r2SCAN+rVV10 run on OsOBr (P2/c, monoclinic) finished: largest atomic magnetic moment = 0.35 μ_B, spontaneous magnetization = 0.00 T, energetic preference for ferromagnetism over the lowest-lying alternative ordering = -183 meV per magnetic atom
r2SCAN+U run on MgMnB2O5 (P-1, triclinic) finished: largest atomic magnetic moment = 4.14 μ_B, spontaneous magnetization = 0.00 T, energetic preference for ferromagnetism over the lowest-lying alternative ordering = -14 meV per magnetic atom
r2SCAN+U run on MoPO4 (Cmcm) finished: largest atomic magnetic moment = 1.76 μ_B, spontaneous magnetization = 0.00 T, energetic preference for ferromagnetism over the lowest-lying alternative ordering = -26 meV per magnetic atom
DFT-r2SCAN run on Li6CuN3 (P2/c, monoclinic) finished: largest atomic magnetic moment = 0.47 μ_B, spontaneous magnetization = 0.00 T, energetic preference for ferromagnetism over the lowest-lying alternative ordering = -108.9 meV per magnetic atom
DFT-r2SCAN run on AgSrF4 (I4/mcm, tetragonal) finished: largest atomic magnetic moment = 0.58 μ_B, spontaneous magnetization = 0.00 T, energetic preference for ferromagnetism over the lowest-lying alternative ordering = -3 meV per magnetic atom
DFT-r2SCAN run on Mn7Ge3 (I4/mmm, tetragonal) finished: largest atomic magnetic moment = 3.75 μ_B, spontaneous magnetization = 0.00 T, magnitude of the spin polarisation P at the Fermi energy = 0.0 %, energetic preference for ferromagnetism over the lowest-lying alternative ordering = -114 meV per magnetic atom
r2SCAN+U run on K3NiSiO5 (P1, triclinic) (remark: the magnetic order is undecided) finished: largest atomic magnetic moment = 0.81 μ_B, spontaneous magnetization = 0.07 T, energetic preference for ferromagnetism over the lowest-lying alternative ordering = 0.0 meV per magnetic atom
r2SCAN+U run on CsTiF4 (P4/nmm, tetragonal) finished: largest atomic magnetic moment = 0.69 μ_B, spontaneous magnetization = 0.00 T, energetic preference for ferromagnetism over the lowest-lying alternative ordering = -17 meV per magnetic atom
r2SCAN+rVV10 run on Sr4Ni3C18 (P-3m1, trigonal) (remark: the magnetic order is undecided) finished: largest atomic magnetic moment = 0.54 μ_B, spontaneous magnetization = 0.03 T, magnitude of the spin polarisation P at the Fermi energy = 13 %
DFT-r2SCAN run on Ti3Fe5Co4Al4 (P-43m, cubic) finished: largest atomic magnetic moment = 2.97 μ_B, spontaneous magnetization = 0.25 T, magnitude of the spin polarisation P at the Fermi energy = 70 %, energetic preference for ferromagnetism over the lowest-lying alternative ordering = 20 meV per magnetic atom
DFT-r2SCAN run on Li4Ag2F11 (Amm2, orthorhombic) finished: largest atomic magnetic moment = 0.38 μ_B, spontaneous magnetization = 0.00 T, energetic preference for ferromagnetism over the lowest-lying alternative ordering = -32 meV per magnetic atom
DFT-r2SCAN run on Cu7O4 (R-3m, rhombohedral) (remark: the magnetic order is undecided) finished: largest atomic magnetic moment = 0.11 μ_B, spontaneous magnetization = 0.07 T, magnitude of the spin polarisation P at the Fermi energy = 55 %, energetic preference for ferromagnetism over the lowest-lying alternative ordering = 0.9 meV per magnetic atom